Simulation summary

Compound & Space group & System & Functional & Remark & Result \\
\hline
bare C54-TiSi2(001) & - & surface Ti atom (bonded to 8 Si, and to Cl of the adsorbate; 0.1 Å above the adsorbate-free surface's top heavy atom) beside intact adsorbed AlMe2Cl, coverage 0.64 per nm² & r²SCAN on r²SCAN+rVV10 geometries & the thin slab distorts; the surface is metastable, as it has a lower form; at best metastable, as a reacted form is lower & ground-state Bader charge of Ti 1.32 e; Q_Bader of Ti (final state, incl. core-hole charge) 0.92 e \\
anatase TiO2 & #141 & (F_O–N_O) defect complex, net charge 0 e & r2SCAN & - & q_Bader(Ti) for one atom 1.5 Å from the defect center 2.25 e; q_Bader(Ti) for one atom 1.6 Å from the defect center 2.26 e; average partial charge from Bader analysis of 2 oxygen atoms 2.6 Å away from the defect center -1.17 e; average partial charge from Bader analysis of 2 oxygen atoms 2.7 Å away from the defect center -1.16 e; q_Bader(O) for one atom 2.9 Å from the defect center -1.17 e; q_Bader(O) for one atom 3.0 Å from the defect center -1.15 e \\
clean TiN(100) slab & - & surface Ti atom (bonded to 5 N, and to O of the adsorbate; 0.1 Å above the adsorbate-free surface's top heavy atom) beside intact adsorbed benzaldehyde, θ = 0.86 nm⁻² & r²SCAN on r²SCAN+rVV10 geometries & - & ground-state Bader charge of Ti 2.00 e; Q_Bader of Ti (final state, incl. core-hole charge) 1.63 e \\
TiN(001)/m-HfO2(010)/TiN(001) stack & - & Ti atom (bonded to 1 O at 2.07 Å and 5 N at 2.08 to 2.14 Å; bonded to the added O; in the electrode's outer plane) at interstitial O (2.1 Å into the monoclinic HfO2(010) from the electrode's outer plane) in a stack & r2SCAN & one small model of the interface; the stack has a lower, rebuilt form; includes a wider rearrangement of the stack; atoms move off their sites & ground-state Bader charge of Ti 1.94 e \\